DFT results

rhombohedral Au₂Ag₃ in R3̄m by DFT-LDA => formation energy per atom -0.04 eV atom⁻¹
orthorhombic Sc₂HfPt₃ in Immm by SevenNet-l3i5 (machine-learned potential) => formation energy per atom -1.23 eV atom⁻¹
tetragonal Ti₂PtPd in P4/mmm by HSE06 hybrid DFT (remark: doubtful: it includes the strain energy of another functional's geometry) => formation energy per atom -0.78 eV atom⁻¹
tetragonal SrHfNiAs₂ in I4̄m2 by SCAN+rVV10 => formation energy per atom -0.95 eV atom⁻¹
tetragonal TiTa₂N in P4/nmm by WC (remark: doubtful: it includes the strain energy of another functional's geometry) => formation energy per atom -0.99 eV atom⁻¹
LaAlF6 in Fm-3m by AM05 => formation energy per atom -3.79 eV atom⁻¹
tetragonal WRuIr₂ in I4̄m2 by revTPSS (remark: doubtful: it includes the strain energy of another functional's geometry) => formation energy per atom -0.19 eV atom⁻¹
rhombohedral ordered Hg₀.₂Zn₀.₈S₀.₈Te₀.₂ in R3m by PET-MAD-S 1.6 (machine-learned potential) => formation energy per atom -0.72 eV atom⁻¹
GeSSe in P-3m1 by r2SCAN+rVV10 => formation energy per atom -0.25 eV atom⁻¹
tetragonal AgCuSb₂S₄ in I4̄2m by SevenNet-l3i5 (machine-learned potential) => formation energy per atom -0.09 eV atom⁻¹
tetragonal BaInN in P4/nmm by WC => formation energy per atom -0.63 eV atom⁻¹
monoclinic Fe₂Co₃Ni in C2/m by PET-OMat-S (machine-learned potential) => formation energy per atom 0.01 eV atom⁻¹
PtRhCuAl3 in I4/mmm by DFT (PBEsol) => formation energy per atom -0.75 eV atom⁻¹
Cd2ZnSeTe2 in C222 by r2SCAN meta-GGA => formation energy per atom -0.51 eV atom⁻¹
cubic MgZrPd₂ in Fm3̄m by r2SCAN meta-GGA => formation energy per atom -0.71 eV atom⁻¹
NiAl2 in Fm-3m by SOGGA => formation energy per atom -0.39 eV atom⁻¹